{"formula": "lead cadmium tin sulfide (PbCdSnS3)", "sg": "P3m1", "case": "neutral cadmium-on-tin antisite defect, 24-atom cell", "xc": "PBEsol", "theoretical occupied-unoccupied gap [eV]": 0.123}
{"formula": "W-Mo-Al compound W2MoAl8", "sg": "C2/m", "case": "cadmium substituting for aluminum (next to 7 Al and 5 W), 1 in 24", "xc": "HSE06", "substitutional energy [eV]": 2.19}
{"formula": "Ca-Pt-In compound CaPt2In7", "sg": "I4/mmm", "case": "neutral indium vacancy defect (5-fold site), 30-atom cell, from the pure elements", "xc": "SOGGA", "remark": "doubtful: it includes the strain energy of another functional's geometry", "energy of formation [eV]": 1.56}
{"formula": "strontium tin fluoride (SrSnF6)", "sg": "R-3m", "xc": "PBEsol", "optical absorption threshold at 10 per micron [eV]": 6.078, "R at 589 nm [%]": 4.923, "refractive index n (λ = 589 nm)": 1.570, "imaginary refractive index (589 nm)": 0.000, "refractive index n (λ = 193 nm)": 1.863, "imaginary refractive index (193 nm)": 0.260}
{"formula": "calcium zinc phosphide (CaZnP)", "sg": "C2/m", "case": "(001) surface, 12.5 Å film", "xc": "HSE06", "theoretical electronic band gap [eV]": 1.36}
{"formula": "Sn4GeSi3", "sg": "P1", "case": "neutral germanium vacancy defect, 32-atom cell", "xc": "PBEsol", "DOS near EF (about ±0.4 eV) [states/eV per atom]": 0.206}
{"formula": "La-Co-Bi compound La3CoBi", "sg": "I4/mcm", "xc": "r²SCAN", "lattice parameter along the a axis [Å]": 7.579, "c [Å]": 10.55, "crystal density [g/cc]": 7.506, "average nearest-neighbor distance [Å]": 2.765, "shortest interatomic distance d_min [Å]": 2.475}
{"formula": "Fe-Co compound Fe11Co5", "sg": "P4/mmm", "case": "neutral cobalt vacancy defect (site 2 of 3), 32-atom cell, Fe-rich", "xc": "PBEsol", "energy of formation [eV]": 1.98}
{"formula": "Rb2PBr5(100) surface", "sg": "I4mm", "case": "7.7 Å film", "xc": "mBEEF", "ionisation energy [eV]": 6.27}
{"formula": "Sb5Se8(001) surface", "sg": "F-43m", "case": "17.5 Å film", "xc": "r²SCAN", "remark": "doubtful: the cells may differ in a second way, such as a distortion that only some of them made, so their differences needn't come from the stated change", "work function Φ [eV]": 4.70}
{"formula": "Hf3Te", "sg": "I-4", "xc": "SevenNet-l3i5 (machine-learned potential)", "E_f [eV atom⁻¹]": -0.40}
{"formula": "CaPtSn", "sg": "P31m", "case": "neutral C interstitial, 27-atom cell", "xc": "r2SCAN+D3(BJ)-ATM+SOC", "DOS near EF (about ±0.4 eV) [states/eV per atom]": 0.423}
{"formula": "La-Pd-Al compound La2Pd6Al", "sg": "R-3m", "case": "(0001) surface, 11.6 Å film", "xc": "MACE-MPA-0 (machine-learned potential)", "surface energy [J/m2]": 0.84}
{"formula": "Ag-Cu compound Ag9Cu", "sg": "P4/m", "case": "(101) surface, 13.5 Å film", "xc": "HSE12", "theoretical electronic band gap [eV]": 0.00}
{"formula": "Ta-Nb-W compound Ta4Nb3W", "sg": "P4/mmm", "case": "neutral niobium-on-tantalum antisite defect (14-fold site), 32-atom cell", "xc": "PBEsol", "DOS near EF (about ±0.4 eV) [states/eV per atom]": 1.231}
{"formula": "stannite-type Cu2ZnGeS4", "case": "tungsten substituting for germanium, 1 in 4", "xc": "r2SCAN+D3(BJ)-ATM", "remark": "doubtful: differences from other cells or methods may come from unequal k-meshes, smearings or other settings", "highest spin moment of any atom [Bohr magnetons]": 1.088}
{"formula": "Sr-La-Au-In compound SrLaAuIn", "sg": "F-43m", "case": "barium substituting for lanthanum, 1 in 8", "xc": "r2SCAN+SOC", "DOS near EF (about ±0.4 eV) [states/eV per atom]": 0.642}
{"formula": "Ba2InO3Br(100) surface", "sg": "P4/nmm", "case": "8.5 Å film", "xc": "r²SCAN", "surface energy [J/m2]": 0.70}
{"formula": "molybdenum nitride (Mo4N3)", "sg": "Imm2", "case": "oxygen substituting for nitrogen (site 2 of 2), 16.7% O", "xc": "MS-B86bl", "DOS near EF (about ±0.4 eV) [states/eV per atom]": 0.420}
{"formula": "Mg-In-Ga compound Mg7In2Ga", "sg": "P3m1", "case": "neutral magnesium vacancy defect (next to 4 In and 6 Mg), 70-atom cell, from the pure elements", "xc": "PBEsol", "remark": "doubtful", "energy of formation [eV]": 0.55}
{"formula": "TiMo2Si2C5", "sg": "P3m1", "case": "gallium substituting for silicon (site 1 of 2), 1 in 8", "xc": "PBEsol", "remark": "doubtful: the cell isn't fully relaxed", "DOS near EF (about ±0.4 eV) [states/eV per atom]": 0.489}
{"formula": "VS2N3Cl2", "sg": "P-1", "xc": "DSH", "theoretical widest gap in the density of states around EF [eV]": 2.490, "theoretical occupied-unoccupied gap [eV]": 2.490}
{"formula": "Rb2MgHF3(100) surface", "sg": "Immm", "case": "10.1 Å film", "xc": "r2SCAN+rVV10", "electron affinity χ [eV]": 0.44}
{"formula": "Ba-Sr compound Ba3Sr", "sg": "Cmcm", "case": "(001) surface, 3.4 Å film", "xc": "r²SCAN", "remark": "doubtful", "work function Φ [eV]": 2.19}